Computed values

At the r2SCAN+rVV10 shifted to the HSE06 gap level, Li3PaI7 [Cm, no. 8] shows a refractive index at long wavelengths of 1.83, an electronic permittivity of 3.36, a refractive index at 589 nm of 1.88, a birefringence at long wavelengths of 0.036, a birefringence at 589 nm of 0.039 and a Abbe number of 28. At the r2SCAN+rVV10 shifted to the HSE06 gap level, BaCaZnTe3 [Cmcm] shows a refractive index at long wavelengths of 2.57, an electronic permittivity of 6.62, a refractive index at 589 nm of 2.81, a birefringence at long wavelengths of 0.017, a birefringence at 589 nm of 0.029 and an onset of direct absorption at 1 per μm of 2.42 eV. According to r2SCAN+U shifted to the HSE06 gap, PbNi2F9 [C2, no. 5] has a refractive index at long wavelengths of 2.10, an electronic permittivity of 4.41, a refractive index at 589 nm of 1.84, a birefringence at long wavelengths of 0.350, a birefringence at 589 nm of 0.324 and an onset of direct absorption at 1 per μm of 1.34 eV. At the r2SCAN+rVV10 shifted to the HSE06 gap level, TlPb2YCl8 [P2/m] shows a refractive index at long wavelengths of 1.92, an electronic permittivity of 3.69, a refractive index at 589 nm of 1.98, a birefringence at long wavelengths of 0.061, a birefringence at 589 nm of 0.065 and a Abbe number of 23. At the r2SCAN shifted to the HSE06 gap level, LaCO [C2/m, no. 12] shows a refractive index at long wavelengths of 2.05, an electronic permittivity of 4.18, a refractive index at 589 nm of 2.10, a birefringence at long wavelengths of 0.167, a birefringence at 589 nm of 0.187 and a Abbe number of 30. At the r2SCAN shifted to the HSE06 gap level, Na6Mo10O33 [P-1, no. 2] shows a refractive index at long wavelengths of 2.06, an electronic permittivity of 4.25, a refractive index at 589 nm of 2.13, a birefringence at long wavelengths of 0.086, a birefringence at 589 nm of 0.087 and a Abbe number of 22. At the r2SCAN+rVV10 shifted to the HSE06 gap level, KBiPdCl6 [P312, no. 149] shows a refractive index at long wavelengths of 1.90, an electronic permittivity of 3.60, a refractive index at 589 nm of 1.96, a birefringence at long wavelengths of 0.055, a birefringence at 589 nm of 0.070 and an onset of direct absorption at 1 per μm of 2.76 eV. According to r2SCAN+rVV10 shifted to the HSE06 gap, CsRbY2S4 [P-6m2, no. 187] has a refractive index at long wavelengths of 2.15, an electronic permittivity of 4.61, a refractive index at 589 nm of 2.24, a birefringence at long wavelengths of 0.058, a birefringence at 589 nm of 0.072 and a Abbe number of 16.